Simulation summary

formula & system & theory & remark & result \\
\hline
sublimation 2 Pr(C2H12B2N)3(s) → Pr2B12C12H72N6(g) (C2H12B2N has SMILES [BH3-][N+]([BH3-])(C)C) & infinite chains, sp. gr. P21/c, primitive cell containing 4 f.u. & r²SCAN-D4//rev-vdW-DF2 & the same calculation in rev-vdW-DF2 missed its lab check on differences between like compounds & static sublimation energy (no vibrations) 162.0 kJ/mol; sublimation enthalpy at 298 K (estimated as the static energy minus 2RT) 157.0 kJ/mol \\
solid Co(nbd)(C5H5) & molecular crystal, C2/c, Z = 8 (primitive cell), ordered model of the disordered structure & r²SCAN-D4//rev-vdW-DF2 & the same calculation in rev-vdW-DF2 missed its lab check on differences between like compounds & static sublimation energy (no vibrations) 80.2 kJ/mol; sublimation enthalpy at 298 K (estimated as the static energy minus 2RT) 75.3 kJ/mol; D4 dispersion part of the static sublimation energy 53.6 kJ/mol \\
sublimation 1/2 Ga2(hmds)2(Me)2(NH2)2(s) → GaC7H23N2Si2(g) & molecular crystal, space group P21/c, Z = 2 in the primitive cell & r²SCAN-D4//rev-vdW-DF2 & the same calculation in rev-vdW-DF2 missed its lab check on differences between like compounds & static sublimation energy (no vibrations) 169.0 kJ/mol; sublimation enthalpy at 298 K (estimated as the static energy minus 2RT) 164.0 kJ/mol \\
the sublimation Ga2(NHtBu)2Cl4(s) → Ga2(NHtBu)2Cl4(g) & molecular crystal, space group P21/c, 2 formula units per primitive cell & r²SCAN+rVV10//rev-vdW-DF2 & the same calculation in rev-vdW-DF2 missed its lab check on differences between like compounds & static sublimation energy (no vibrations) 125.7 kJ/mol; sublimation enthalpy at 298 K 121.8 kJ/mol \\
sublimation Ga2(C7H10F6NO2)2(Me)4(s) → Ga2(C7H10F6NO2)2(Me)4(g) (C7H10F6NO2 has SMILES COCCNCC([O-])(C(F)(F)F)C(F)(F)F) & molecular crystal, space group P21/c, Z = 2 in the primitive cell, hypothetical structure based on the In analogue & rev-vdW-DF2 & this method missed its lab check on differences between like compounds; the molecule's bonds changed as the crystal relaxed, so its structure may be wrong; the molecule's bonding changes as it leaves the crystal; this functional's sublimation energies depend on the pseudopotentials & static sublimation energy (no vibrations) 172.1 kJ/mol; sublimation enthalpy at 298 K (estimated as the static energy minus 2RT) 167.2 kJ/mol; energy to separate the crystal into unrelaxed molecules 181.7 kJ/mol; energy change of a free molecule on relaxing from its shape in the crystal -9.6 kJ/mol \\
solid Sc(C5Me5)2(allyl) & molecular crystal, space group I-4, 4 formula units per primitive cell, hypothetical packing copied from the Lu analogue & r²SCAN-D4//rev-vdW-DF2 & the same calculation in rev-vdW-DF2 missed its lab check on differences between like compounds & static sublimation energy (no vibrations) 113.6 kJ/mol; sublimation enthalpy at 298 K (estimated as the static energy minus 2RT) 108.7 kJ/mol; D4 dispersion part of the static sublimation energy 76.8 kJ/mol \\
solid Fe(C8H18N)2 (C8H18N has SMILES CC(C)(C)[N-]C(C)(C)C) & molecular solid, space group P212121, 4 formula units in the primitive cell & r²SCAN-D4//rev-vdW-DF2 & the same calculation in rev-vdW-DF2 missed its lab check on differences between like compounds; the crystal's structure is less sure, from a coarse mesh & static sublimation energy (no vibrations) 118.1 kJ/mol; sublimation enthalpy at 298 K (estimated as the static energy minus 2RT) 113.2 kJ/mol; D4 dispersion part of the static sublimation energy 71.6 kJ/mol \\
solid Co(acac)(tfac)2 & molecular solid, space group P212121, 4 formula units in the primitive cell & PBE0-D4//rev-vdW-DF2 & the same calculation in rev-vdW-DF2 missed its lab check on differences between like compounds & static sublimation energy (no vibrations) 118.8 kJ/mol; sublimation enthalpy at 298 K (estimated as the static energy minus 2RT) 113.9 kJ/mol; D4 dispersion part of the static sublimation energy 115.8 kJ/mol \\
sublimation of CrO$_{2}$F$_{2}$ & layered crystal, P21/c, 4 formula units in the primitive cell & r²SCAN+rVV10//rev-vdW-DF2 & the same calculation in rev-vdW-DF2 missed its lab check on differences between like compounds; the volume may be wrong, to judge by measurements; the crystal's bond lengths may be wrong, to judge by measurements & static sublimation energy (no vibrations) 42.3 kJ/mol; sublimation enthalpy at 298 K 37.3 kJ/mol \\
solid Ga(C11H22N3Si2)(Me)2 (C11H22N3Si2 has SMILES C[Si](C)(C)[N-]c1cccc(N[Si](C)(C)C)n1) & molecular crystal, space group P21/c, Z = 4 in the primitive cell, hypothetical structure based on the Al analogue & rev-vdW-DF2 & this method missed its lab check on differences between like compounds; this functional's sublimation energies depend on the pseudopotentials & static sublimation energy (no vibrations) 117.4 kJ/mol; sublimation enthalpy at 298 K (estimated as the static energy minus 2RT) 112.5 kJ/mol; energy to separate the crystal into unrelaxed molecules 122.3 kJ/mol; energy change of a free molecule on relaxing from its shape in the crystal -4.9 kJ/mol \\
solid Sn(hmds)(C7H11N2) (C7H11N2 has SMILES CN(C)Cc1ccc[n-]1) & molecular crystal, space group P21/c, 4 formula units per primitive cell & PBE0-D4//rev-vdW-DF2 & the same calculation in rev-vdW-DF2 missed its lab check on differences between like compounds & static sublimation energy (no vibrations) 116.8 kJ/mol; sublimation enthalpy at 298 K (estimated as the static energy minus 2RT) 111.8 kJ/mol; D4 dispersion part of the static sublimation energy 122.1 kJ/mol \\
solid Co(C14H24N2)(C5H5) (C14H24N2 has SMILES C(C=NC1CCCCC1)=NC1CCCCC1) & molecular crystal, space group P-1, Z = 2 in the primitive cell & r²SCAN+rVV10//rev-vdW-DF2 & the same calculation in rev-vdW-DF2 missed its lab check on differences between like compounds & static sublimation energy (no vibrations) 141.7 kJ/mol; sublimation enthalpy at 298 K 137.6 kJ/mol \\
solid Er(C11H20NO2)3 (C11H20NO2 has SMILES COCCN=C(C)C=C([O-])C(C)(C)C) & molecular crystal, space group P-1, Z = 2 in the primitive cell & rev-vdW-DF2 & this method missed its lab check on differences between like compounds; this functional's sublimation energies depend on the pseudopotentials & static sublimation energy (no vibrations) 186.4 kJ/mol; sublimation enthalpy at 298 K (estimated as the static energy minus 2RT) 181.4 kJ/mol; energy to separate the crystal into unrelaxed molecules 205.6 kJ/mol; energy change of a free molecule on relaxing from its shape in the crystal -19.2 kJ/mol \\
solid Al(NMe3)2Cl3 & molecular crystal, space group Pnma, Z = 4 & r²SCAN-D4//rev-vdW-DF2 & the same calculation in rev-vdW-DF2 missed its lab check on differences between like compounds & static sublimation energy (no vibrations) 89.1 kJ/mol; sublimation enthalpy at 298 K (estimated as the static energy minus 2RT) 84.1 kJ/mol; D4 dispersion part of the static sublimation energy 53.4 kJ/mol \\
solid Sn(C7H11N2)2 (C7H11N2 has SMILES CN(C)Cc1ccc[n-]1) & molecular crystal, space group P21/c, Z = 4 in the primitive cell & PBE0-D4//rev-vdW-DF2 & the same calculation in rev-vdW-DF2 missed its lab check on differences between like compounds & static sublimation energy (no vibrations) 121.3 kJ/mol; sublimation enthalpy at 298 K (estimated as the static energy minus 2RT) 116.4 kJ/mol; D4 dispersion part of the static sublimation energy 115.8 kJ/mol \\
sublimation 1/4 Zn4(C6H10NO2)4(Me)4(s) → ZnC7H13NO2(g) (C6H10NO2 has SMILES O=C([O-])N1CCCCC1) & molecular crystal, space group P42/n, Z = 2 in the primitive cell & PBE0-D4//rev-vdW-DF2 & the same calculation in rev-vdW-DF2 missed its lab check on differences between like compounds & static sublimation energy (no vibrations) 138.0 kJ/mol; sublimation enthalpy at 298 K (estimated as the static energy minus 2RT) 133.0 kJ/mol \\